Simulation summary

compound	symmetry	case	functional	remark	result
clean ruthenium (0001) versus OH-terminated amorphous Ta2O5 (4.7 OH/nm²)	-	initial uptake of tricarbonyl(trimethylenemethane)ruthenium with no inhibitor, p_precursor = 10 Pa	transition-state theory on optB88-vdW//r²SCAN+rVV10 (no better than guessing on published processes)	r2SCAN+rVV10 missed its lab check on sticking probabilities; first steps on ideal surfaces, not a film's selectivity; one patch of a glass that a learned potential made; the limits are for a further step that takes 1 s or no time; the slab has a lower form; this approach missed its lab check on selectivity; uptake on Ru(0001) may be too high; uptake on Ta2O5 may be too low	lower limit of log10 of the uptake rate on Ru(0001) over that on Ta2O5 (150 °C) 5.2; lower limit of log10 of the uptake rate on Ru(0001) over that on Ta2O5 (250 °C) 5.1; lower limit of log10 of the uptake rate on Ru(0001) over that on Ta2O5 (350 °C) 5.0; upper limit of log10 of the uptake rate on Ru(0001) over that on Ta2O5 (150 °C) 7.1; upper limit of log10 of the uptake rate on Ru(0001) over that on Ta2O5 (250 °C) 9.2; upper limit of log10 of the uptake rate on Ru(0001) over that on Ta2O5 (350 °C) 9.8
the aqueous equilibrium [Hf(OH)4(H2O)2] + HNO2 ⇌ [Hf(NO2)(OH)3(H2O)2] + H2O	-	ligand, in any protonation state: nitrite	ωB97M-V/C-PCM//B3LYP-D4 with no outer waters	not checked against measurements, and ωB97M-V/SMD's mean absolute error on binding constants is 8.1 log units	log10 of the equilibrium constant at 25 °C 3.5
bare Si0.5Ge0.5(100), with buckled dimers (p(2×2)) versus amorphous SiO2 with 4.1 OH per nm²	-	initial uptake of SiH4 with no inhibitor, p_precursor = 10 Pa	transition-state theory on HSE06-D3(BJ)//r²SCAN+rVV10 (no better than guessing on published processes)	r2SCAN+rVV10 missed its lab check on sticking probabilities; first steps on ideal surfaces, not a film's selectivity; one patch of a glass that a learned potential made; the limits are for a further step that takes 1 s or no time; the slab has a lower form; this approach missed its lab check on selectivity	lower limit of log10 of the uptake rate on bare SiGe over that on SiO2 (600 °C) 6.0; upper limit of log10 of the uptake rate on bare SiGe over that on SiO2 (600 °C) 7.6
gallium zinc oxide (amorphous, 5 Ga per 1 Zn)	-	O atom (bonded to 3 Ga; to 2 Ga without the defect; 3.59 Å from the defect) at an O vacancy holding one H (charge -1; as H on metal; the missing O was bonded to 3 Ga; nearest metals Ga at 1.6 Å, Ga at 1.8 Å, Ga at 2.1 Å, Ga at 3.4 Å and Ga at 3.4 Å)	HSE06 on r²SCAN geometries	such values missed their lab check; a learned potential made the glass; metals trap two of the electrons, and in HSE06 such forms are almost never as stable as charge +1	quadrupole coupling C_Q of ¹⁷O 5.31 MHz
substrate-free HfO2 film 2 cation layers thick, cut parallel to the (001) plane of the tetragonal P42/nmc crystal	-	3.6 × 3.6 × 5.2 Å cell setting, bare surfaces, lateral lattice parameters relaxed under symmetry constraints, areas from the unrelaxed slab	one-shot HSE06 on r²SCAN+rVV10 orbitals and geometries	not checked against measurements; keeps its phase only while its symmetry is held; the k-mesh can miss a band edge	electron affinity (from the bulk band edge, mean of both faces) 2.46 eV
low-cristobalite SiO2(101) with 4.9 F per nm²	-	ligand transfer F* + HCl → Cl* + HF, which hands Cl to a top Si atom (originally bonded to 3 O and 1 F), A = 1.63 nm² per surface cell	rev-vdW-DF2//r²SCAN+rVV10	not checked against measurements	adsorption energy before reaction (negative if bound) -0.17 eV; reaction energy (from the separated reactants to the separated products) 0.48 eV; reaction energy (from the separated reactants to the adsorbed products, before desorption) 0.31 eV; desorption energy of the gaseous product 0.17 eV
SrTiO3 perovskite	-	(111) film coherently strained to SrNbO3, space group Cc	HSE06 on r²SCAN+rVV10 geometries	not checked against measurements	theoretical band gap 3.7 eV
Ru (0001), bare	-	reaction Hf(OiPr)4 → C12H27HfO4* + H* (by C-H scission; Hf(OiPr)4 = tetraisopropoxohafnium) at a full inhibitor layer of (dimethylamino)trimethylsilane (bound by SiMe3(NMe2) → SiC5H14N* + ½ H2; 1.9 per nm²), less one molecule per cell,, 1.57 nm² surface unit cell, gas-phase pressure of 10 Pa	transition-state theory on optB88-vdW//r²SCAN+rVV10	not checked against measurements; with estimated vibrations	Arrhenius activation energy of the reaction from the adsorbed state (250 °C) 0.84 eV; log10 of the rate constant of the reaction from the adsorbed state in s⁻¹ (250 °C) 5.0; log10 of the reverse rate constant in s⁻¹ (250 °C) 6.1; log10 of the reaction probability per collision (250 °C) 0.0
4H-SiC	#186	osmium substitutional on silicon (OsSi), h configuration on the Si sublattice, M(q = 0) = 0 μ_B, M(q = -1) = 1 μ_B	DD-r²SCAN	-	mass-weighted displacement ΔQ between the charge states (0/-1) 0.55 amu^½ Å; largest displacement of an atom between the charge states (0/-1) 0.05 Å
(O2)_i in low-density a-InGaZnO4 (ρ = 5.53 g cm⁻³)	-	site: beside a void, form at q = 0: triplet O2, metal bonds: none on either O, EC − EF = 0 eV, reference: O2(g)	HSE06 (relaxed in HSE06)	a learned potential made the glass; not checked against measurements, and a related check on crystals missed; without dispersion; one site in one model	formation energy (charge 0) 0.62 eV; formation energy (charge -2) -0.55 eV
SiCl3(CH2CH2CH3) + SiH(NH2)3 → SiHCl2(CH2CH2CH3) + SiCl(NH2)3 transition state (gas phase)	-	singlet path; second reactant: a molecular model of a hydride on nitride; surface modeled: silicon nitride	ωB97X-D3(BJ)	-	Si-Cl distance (breaking bond) 2.42 Å; Si-Cl Mayer bond order (breaking bond) 0.56; Si-H distance (breaking bond) 1.66 Å; Si-H Mayer bond order (breaking bond) 0.38; Si-H distance (forming bond) 1.55 Å; Si-H Mayer bond order (forming bond) 0.56
gas-phase reaction HfCl3Br → HfCl2Br + Cl	-	-	r²SCAN-D4//PBE0-D3(BJ)	not checked against measurements	bond dissociation enthalpy at 298 K 505.0 kJ/mol
Zr-substituted perovskite CaTiO3 (7 Zr on Ti sites per 8 formula units)	-	single stress-free SQS, space group P-1, pseudocubic axes a ≤ b ≤ c, single-domain response at 0 K and constant strain	GGA-PBEsol	the same calculation in r2SCAN+rVV10 missed its lab check; a very soft mode makes the permittivity uncertain along one axis; r2SCAN+rVV10 overestimates undoped CaTiO3's permittivity	lowest principal static permittivity 51.5; middle principal static permittivity 55.9; highest principal static permittivity 108
amorphous In-Ga-Zn oxide (In:Ga:Zn = 5:1:6)	-	O atom (bonded to 3 Zn; 2.81 Å from the defect) at an O vacancy holding one H (charge -1; as H on metal; the missing O was bonded to 2 In and 2 Zn; nearest metals Zn at 2.0 Å, Zn at 2.1 Å, In at 2.1 Å, In at 2.3 Å and In at 3.7 Å)	r²SCAN	such values missed their lab check; a learned potential made the glass; metals trap two of the electrons, and in HSE06 such forms are almost never as stable as charge +1; includes a lasting rearrangement of the glass; the sign means little, as η is near 1	quadrupole coupling C_Q of ¹⁷O 2.94 MHz; field-gradient asymmetry η 0.93
Si–Si bond rupture in aqueous medium with F⁻ as the etching species (silicon represented by the cluster SiF3–SiH3)	-	associative attack at 1 molar etchant, with 3 more water molecules included explicitly	ωB97M-V/SMD//B3LYP-D4	this method missed its lab check; no saddle was found, so a constrained structure stands in for it	electronic energy of the first transition state relative to the separated reactants (Si-F forms) -25.8 kJ/mol
a-In–Ga–Zn–O with cation ratio In:Ga:Zn = 3:1:1	-	O atom (bonded to 3 In and 1 Ga at 1.87 to 2.34 Å), pristine structure from quench run 4	r²SCAN	such values missed their lab check; a learned potential made the glass	quadrupole coupling C_Q of ¹⁷O 2.61 MHz; field-gradient asymmetry η 0.69
Mo	#229	under equibiaxial tensile strain in the (111) plane, relaxed along the normal	GGA-PBEsol	past the first instability in r2SCAN	mean in-plane true stress (at 6% biaxial strain) 22.1 GPa; mean in-plane true stress (at 8% biaxial strain) 27.6 GPa; mean in-plane true stress (at 10% biaxial strain) 32.2 GPa; mean in-plane true stress (at 12% biaxial strain) 35.7 GPa; mean in-plane true stress (at 14% biaxial strain) 38.3 GPa; mean in-plane true stress (at 16% biaxial strain) 39.8 GPa
CH3C(N)NC(CH2)CHO* + O* → CH3C(N)NC(CH2)CO* + OH* on Cu(111)	-	-	harmonic transition-state theory on rev-vdW-DF2	this method missed its lab check on barriers	log10 of the forward rate constant in s⁻¹ (200 °C, per site at unit coverages) 4.9; log10 of the forward rate constant in s⁻¹ (300 °C, per site at unit coverages) 6.4; log10 of the forward rate constant in s⁻¹ (400 °C, per site at unit coverages) 7.4; log10 of the backward rate constant in s⁻¹ (300 °C, per site at unit coverages) 4.9
unsupported (101) nanosheet comprising 6 cationic layers of orthorhombic Pca21-ZrO2	-	polar axis [001], positive face: F⁻ added, negative face: O → F, 1 each per 37 Å²	HSE06 on r²SCAN+rVV10 geometries	this method missed its lab check; the k-mesh can miss a band edge	ionisation energy (from the bulk band edge, polarization's positive face) 7.66 eV; ionisation energy (from the bulk band edge, polarization's negative face) 8.45 eV
gallium zinc oxide (amorphous, 1 Ga per 2 Zn)	-	O atom (bonded to 1 Ga and 3 Zn; 3.12 Å from the defect) at interstitial H (charge +1; as a hydroxyl; nearest metals Zn at 2.5 Å, Zn at 2.7 Å, Zn at 2.8 Å, Ga at 2.8 Å and Ga at 3.1 Å)	r²SCAN	such values missed their lab check; a learned potential made the glass; includes a lasting rearrangement of the glass	quadrupole coupling C_Q of ¹⁷O -3.33 MHz; field-gradient asymmetry η 0.34
conversion of PH(O)(OCH2CH3)2 and H2O to CH3CH2OH and PH(O)(OH)(OCH2CH3) in an aqueous medium	-	pure water as a continuum only, non-dissociated solutes at 1 mol/L	DLPNO-CCSD(T)/CBS//B3LYP-D4 plus ωB97M-V/SMD solvation	checked against only a few measurements	Gibbs energy of reaction at 25 °C -0.8 kJ/mol
gas-phase dissociation nBu⁺ (rearranged) → nPr + CH2⁺	-	parent molecule: butyl radical	ωB97M-V//ωB97X-D3(BJ)	not checked against measurements	dissociation energy at 0 K 7.53 eV
a free-standing (100) film of 8 cation layers cut from anatase (I41/amd) TiO2	-	2×1 cell, with 4 H2O taken up on each face per 72 Å² cell	one-shot HSE06 on r²SCAN+rVV10 orbitals and geometries	this method missed its lab check; sensitive to the arrangement of H; the k-mesh can miss a band edge	ionisation energy (from the bulk band edge, mean of both faces) 7.38 eV
a-Si3N4 with 4.3 NH2/nm² and 4.3 NH/nm²	-	tetrakis(dimethylamido)hafnium adsorbed on a full inhibitor layer of methanesulfonic acid (bound by MeSO3H + NH2* → CH3SO3* + NH3; 3.4 per nm²), slab cell with a surface area of 1.16 nm²	transition-state theory on optB88-vdW//r²SCAN+rVV10	not checked against measurements; one patch of a glass that a learned potential made; the slab has a lower form; with estimated vibrations	log10 of the rate constant of molecular desorption in s⁻¹ (150 °C) 12.1